Calculated properties

## Mg2Zn3S3O2 (space group P1)
hybrid DFT (HSE06) results
calculated density: 3.721 g/cm^3
average distance from each atom to its closest neighbor: 2.098 Å
cell parameter a: 5.128 Å
length of lattice vector b: 6.209 Å
c-axis length: 6.251 Å
mean interatomic distance between oxygen and its 4 nearest neighbouring atoms: 2.011 Å

## Fe3NiGa12 (space group Amm2, No. 38)
DFT-PBEsol results
calculated density: 7.162 g/cm^3
average distance from each atom to its closest neighbor: 2.348 Å
cell parameter a: 6.426 Å
length of lattice vector b: 8.762 Å
c-axis length: 8.754 Å
mean interatomic distance between nickel and its 9 nearest neighbouring atoms: 2.465 Å

## Ca8As4BrClI2 (space group P2/m, No. 10)
hybrid DFT (HSE06) results
calculated density: 3.472 g/cm^3
average distance from each atom to its closest neighbor: 3.001 Å
cell parameter a: 7.539 Å
length of lattice vector b: 4.353 Å
c-axis length: 14.64 Å
angle between the a and c axes of the conventional cell: 99.88 °

## MgCu2SiTe3S (space group Pc, No. 7)
hybrid DFT (HSE06) results
calculated density: 4.848 g/cm^3
average distance from each atom to its closest neighbor: 2.381 Å
cell parameter a: 6.839 Å
length of lattice vector b: 7.139 Å
c-axis length: 10.71 Å
angle between the a and c axes of the conventional cell: 128.9 °

## HfZrTi2Ge2 (space group Fmm2, No. 42)
DFT (r2SCAN) results
calculated density: 7.918 g/cm^3
average distance from each atom to its closest neighbor: 2.727 Å
mean interatomic distance between hafnium and its 5 nearest neighbouring atoms: 2.786 Å
mean interatomic distance between zirconium and its 5 nearest neighbouring atoms: 2.786 Å

## Mg3Sc4 (space group Fmmm, No. 69)
DFT (r2SCAN) results
calculated density: 2.518 g/cm^3
average distance from each atom to its closest neighbor: 3.199 Å
mean interatomic distance between scandium and its 12 nearest neighbouring atoms: 3.244 Å

## Ag3PTe2S2 (space group Pc, No. 7)
DFT (r2SCAN) results
calculated density: 5.314 g/cm^3
average distance from each atom to its closest neighbor: 2.343 Å
cell parameter a: 6.777 Å
length of lattice vector b: 7.225 Å
c-axis length: 10.80 Å
angle between the a and c axes of the conventional cell: 127.2 °

## CuAg3Hg2Sn2Te8 (space group C2, No. 5)
DFT-PBEsol results
calculated density: 6.662 g/cm^3
average distance from each atom to its closest neighbor: 2.687 Å
cell parameter a: 9.004 Å
length of lattice vector b: 12.54 Å
c-axis length: 9.038 Å
angle between the a and c axes of the conventional cell: 90.00 °

## Sc3Bi2Te (space group C2/c, No. 15)
DFT (r2SCAN) results
calculated density: 7.059 g/cm^3
average distance from each atom to its closest neighbor: 2.975 Å
cell parameter a: 7.316 Å
length of lattice vector b: 12.69 Å
c-axis length: 7.315 Å
angle between the a and c axes of the conventional cell: 109.5 °

## HfZrTi6Ge4 (space group Amm2, No. 38)
DFT (r2SCAN) results
calculated density: 6.865 g/cm^3
average distance from each atom to its closest neighbor: 2.690 Å
cell parameter a: 5.294 Å
length of lattice vector b: 5.292 Å
c-axis length: 14.63 Å
mean interatomic distance between zirconium and its 5 nearest neighbouring atoms: 2.729 Å

## Cs2IrCl4I2 (space group I4/mmm)
DFT (r2SCAN) results
calculated density: 4.715 g/cm^3
average distance from each atom to its closest neighbor: 2.726 Å
cell parameter a: 7.974 Å
c-axis length: 9.456 Å
nearest-neighbor distance averaged over I atoms: 2.660 Å

## Rb2MgIBr3 (space group C2/m, No. 12)
hybrid DFT (HSE06) results
calculated density: 3.494 g/cm^3
average distance from each atom to its closest neighbor: 2.912 Å
mean interatomic distance between iodine and its 2 nearest neighbouring atoms: 2.895 Å